DFT results

[DFT (r2SCAN)] LiNbO3-type TaLiO3, Mo_Ta defect (remark: the spin is unsure): unpaired electrons (charge +1) = 0.0, unpaired electrons (charge 0) = 1, unpaired electrons (charge -1) = 2, unpaired electrons (charge -2) = 3, local moment on the Mo atom (charge 0, in its PAW sphere) = 0.80 μB, local moment on the Mo atom (charge -1, in its PAW sphere) = 1.59 μB
[harmonic transition-state theory on rev-vdW-DF2] H atom transfer from adsorbed SiH2F2 to the Si-terminated NbSi2(10-12) surface, leaving SiHF2* (remark: this method missed its lab check on barriers): log10 of the forward rate constant in s⁻¹ (200 °C) = 12.9, log10 of the forward rate constant in s⁻¹ (300 °C) = 13.0, log10 of the forward rate constant in s⁻¹ (400 °C) = 13.0, log10 of the backward rate constant in s⁻¹ (300 °C, per site at unit coverages) = 9.9, log10 of the reaction probability per collision from the gas (300 °C) = 0.0
[r²SCAN+rVV10] clean (010) face of orthorhombic NiSi (Pnma, shortest axis b), O atom (bonded to H and C, and to Si of the surface; donating an H bond to O) of intact adsorbed acetylacetone (enol), areal coverage of 0.89 per square nanometer (remark: the thin slab distorts; the surface is metastable, as it has a lower form): bond length O-H = 1.03 Å, bond length O-C = 1.52 Å, bond length O-Si (to the surface) = 1.83 Å, hydrogen-bond length from H to its acceptor (donated to O) = 1.48 Å, height above the adsorbate-free surface's top heavy atom = 1.5 Å
[hybrid DFT (HSE06)] 2H-AlN, Y_Al-Vac_Al associate, energetically preferred configuration in each charge state (remark: not checked against measurements): relaxation volume (charge -3, Fermi level at the valence band top) = 17.2 Å³, relaxation volume (charge -3, Fermi level at the conduction band bottom) = -3.8 Å³, slope of the formation energy with tensile biaxial strain in the (001) plane (charge -3, Fermi level at the valence band top) = -897 meV/%, slope of the formation energy with tensile strain under uniaxial stress along [100] (charge -3, Fermi level at the valence band top, minimum over orientations) = -335 meV/%, slope of the formation energy with tensile strain under uniaxial stress along [100] (charge -3, Fermi level at the valence band top, maximum over orientations) = -310 meV/%
[PW6B95-D3(BJ)//ωB97X-D3(BJ)] gas-phase oxidative addition Rh(C2H4)Cp + SiH2Cl2 → RhH(SiHCl2)(C2H4)Cp (remark: the same calculation in ωB97M-V missed its lab check on transition metals' reaction enthalpies): reaction enthalpy at 298 K = -192.2 kJ/mol
[DFT (r2SCAN)] ε-SnCu3 (Pmmn, #59), r2SCAN-optimized geometry with lattice parameters a < c < b: product ρλ of resistivity and mean free path (constant mean free path, along a) = 9.49 ×10⁻¹⁶ Ω m², product ρλ of resistivity and mean free path (constant mean free path, along b) = 9.43 ×10⁻¹⁶ Ω m², product ρλ of resistivity and mean free path (constant mean free path, along c) = 10.3 ×10⁻¹⁶ Ω m², product ρλ of resistivity and mean free path (constant mean free path, from the conductivity's mean over directions) = 9.72 ×10⁻¹⁶ Ω m²
[r²SCAN-D4//ωB97X-D3(BJ)] gas-phase dissociative ionization e⁻ + Ge(OEt)3 → Ge(OEt)2⁺ (rearranged) + OEt + 2 e⁻ (remark: not checked against measurements; a structure keeps a stray imaginary mode): thermochemical threshold energy at 0 K = 9.92 eV
[B2GP-PLYP-D3(BJ)//ωB97X-D3(BJ)] gaseous Se(SiH3)⁺, triplet, cation of: (silyl)selenium (remark: the singlet is spin-contaminated, so the true gap is probably about twice this): electronic energy of the singlet relative to the triplet = 0.43 eV
[LAK on r²SCAN geometries] In-Ga-Zn oxide (amorphous, 3:1:2 metal atomic ratio), Zn atom (neighbours O at 1.85, 1.88 and 1.93 Å; nearest metal Ga at 2.78 Å; 2.17 Å from the defect) at an O vacancy (charge +1; the missing O was bonded to 1 In and 2 Zn; nearest metals In at 2.0 Å, Zn at 2.1 Å, Zn at 2.2 Å, In at 3.3 Å and Ga at 3.5 Å) (remark: a learned potential made the glass; this form is never the stable one in HSE06): net s spin on the atom (in its PAW sphere) = 0.001 electrons, net p spin on the atom (in its PAW sphere) = 0.010 electrons, net d spin on the atom (in its PAW sphere) = 0.012 electrons
[DFT (r2SCAN)] WC (P-6m2), free-standing 1.77 nm thick (10-10) film, 14 atomic layers, unlike faces with the top one C-terminated, 300 K, current along [0001], by projection on atomic spheres (remark: magnetic here, unlike the bulk, perhaps spuriously; functionals differ widely on its moments; another spin state competes): share of the ballistic conductance (layer 1 from the top, C) = 6.9 %, share of the ballistic conductance (layer 2 from the top, W) = 9.8 %, share of the ballistic conductance (layer 3 from the top, C) = 1.8 %, share of the ballistic conductance (layer 4 from the top, W) = 6.5 %, share of the ballistic conductance (layer 5 from the top, C) = 1.1 %, share of the ballistic conductance (layer 6 from the top, W) = 5.4 %
[ωB97X-D3(BJ)] gaseous InMe(NHtBu), name: (tert-butylamido)(methyl)indium: zero-point energy = 4.720 eV
[rev-vdW-DF2] surface reaction CHCHCCH_ads → CHCHC_ads + CH_ads over Rh(211) (remark: this method missed its lab check): activation barrier from the adsorbed reactant = 0.63 eV